DFT results

According to DFT (PBEsol), the (11-20) surface of rhombohedral RbNbCl₆ in R-3m, #166 (film 19.2 angstroms in thickness) (remark: doubtful: this method may have relaxed the cell to another structure than the given one) has a surface formation energy of 0.0 J m⁻².
At the r2SCAN+D3(BJ) level, the (100) surface of IrAl3 in P42/mnm (9.8 Å film) shows a surface formation energy of 2.2 J m⁻².
According to EAM (force field), the (11-20) surface of rhombohedral CoAgCu₅ in R3m, #160 (film 6.5 angstroms in thickness) has a surface formation energy of 1.5 J m⁻².
At the r2SCAN meta-GGA level, the (110) surface of Ag2HgGeSe2Te2 in Fmm2 (9.2 Å film) shows a surface formation energy of 0.3 J m⁻².
At the HSE12s level, the (10-10) surface of hexagonal NbPdSi in P-62m, #189 (film 14.8 angstroms in thickness) (remark: doubtful: it includes the strain energy of another functional's geometry) shows a surface formation energy of 2.1 J m⁻².
According to HISS, the (100) surface of orthorhombic Ag₂SnTe₃ in Cmc2₁, #36 (film 6.7 angstroms in thickness) (remark: doubtful: it includes the strain energy of another functional's geometry) has a surface formation energy of 0.1 J m⁻².
According to DFT (PBEsol), the (001) surface of monoclinic Sr₃Rh₄Zn₂ in C2/m, #12 (film 8.3 angstroms in thickness) has a surface formation energy of 1.1 J m⁻².
According to DFT (PBEsol), the (010) surface of orthorhombic VNb₂TaO₈ in Imm2, #44 (film 6.8 angstroms in thickness) (remark: not the ground state) has a surface formation energy of 0.7 J m⁻².